Within PBEsol+D3, Ba3GeS3O2 (Cmm2) (remark: doubtful) is found to have a me* of 0.65 m_0.
Within GGA-PBEsol, ScSb2SeS3Br (Cm) is found to have a formation energy of -0.89 eV atom⁻¹.
Within MS-B86bl, AuNiSn (P4/nmm) (on the lattice of CuNiSn) is found to have a DOS near EF (about ±0.2 eV) of 0.550 states/eV per atom.
Within r2SCAN+SOC, ZrNb3C2N2 (P4/mmm) is found to have a formation energy of -1.03 eV atom⁻¹.
Within HSE, TaW2Nb (Immm) is found to have a DOS near EF (about ±0.4 eV) of 0.649 states/eV per atom and a highest phonon frequency at q = 0 for the cell used in the calculation of 260.8 cm-1.
Within r²SCAN, Mg2PbGeN4 (Pmn21) (remark: without LO-TO splitting) is found to have a highest phonon wavenumber at q = 0 (without LO–TO splitting) of 713 cm-1.
HfPt4 (I4/m) (on the lattice of VPt4) was studied in r²SCAN, where its DOS near EF (about ±0.2 eV) equals 0.850 states/eV per atom.
Within HSE, VMo2 (I4/mmm) is found to have an atomic volume of 14.5 A^3/atom.
Within PBEsol+SOC, MnCo3Ga4 (P4/mmm) (+3% uniaxial strain along [001], other dimensions held) is found to have a net spin moment of 0.28 μ_B/atom.
W2NiAl3 (R-3m) (-1.5% uniaxial strain along [0001]) was studied in r²SCAN, where its average strain perpendicular to the loading direction equals 0.355 %.
AgAuS2 (C2/m) was studied in r²SCAN, where its wavenumber of the lowest-lying optical phonon at the Brillouin zone centre (negative if imaginary) equals 44.28 cm-1.
Within optB88-vdW, Nb3Mo2Ru (P4/mmm) (on the lattice of V3Mo2Ru) is found to have a DOS near EF (about ±0.2 eV) of 0.575 states/eV per atom.
Within optB86b-vdW, B4As3P (Cm) is found to have a formation energy of -0.10 eV atom⁻¹.
Mg2Zn4S3Te3 (P3m1) was studied in SG4, where its θD from the mean sound velocity equals 235.7 K.
Within DFT-LDA, Ca8SnGeP2 (I4/mmm) (at 1 GPa) (remark: without LO-TO splitting) is found to have a highest phonon wavenumber at q = 0 (without LO–TO splitting) of 234 cm-1.
Within r²SCAN, LiTlZrF6 (P312) (-3% biaxial strain in the (0001) plane) is found to have an atomic volume of 16.6 A^3/atom.
Cs2BaCaZnSe4 (Cm) was studied in r²SCAN (remark: without LO-TO splitting), where its highest phonon wavenumber at q = 0 (without LO–TO splitting) equals 262 cm-1.
Within HSE12s, ScZr4Tl (Cmmm) is found to have an atomic volume of 23.4 A^3/atom.
Within MACE-MPA-0 (machine-learned potential), Cd2HgZn3O6 (P3m1) is found to have an elastic stiffness coefficient c44 of 15.57 GPa, a Poisson's ratio (Voigt–Reuss–Hill average) of 0.394, a polycrystalline longitudinal sound velocity of 4.487 km s⁻¹, a transverse elastic wave velocity in the polycrystal of 1.880 km s⁻¹ and a θD from the mean sound velocity of 258.0 K.
ZrTiTe4Br4 (C2) was studied in r2SCAN+D3(BJ), where its wavenumber of the lowest-lying optical phonon at the Brillouin zone centre (negative if imaginary) equals 50.91 cm-1.
Within OFR2, MoPt2 (Immm) (-2% uniaxial strain along [010]) is found to have a DOS near EF (about ±0.2 eV) of 0.614 states/eV per atom, an average Fermi velocity of 5.204 10⁵ m/s, an E(ε) − E(0) of 5.056 meV per atom and a σ_uniaxial (tensile > 0) of -5.281 GPa.
Within sX-LDA, CsRb2InBr3Cl (Pm) is found to have a calculated band gap Eg of 3.62 eV.
Within DFT-LDA, TaWSe2Te2 (P3m1) (-1% biaxial strain in the (0001) plane) is found to have a calculated band gap Eg of 0.00 eV.
Within HSE06+D3, orthorhombic antimony(III) selenide is found to have a calculated band gap Eg of 1.43 eV. In the lab, it shows a band gap of 1.2 eV (orthorhombic, 0 K, approximate).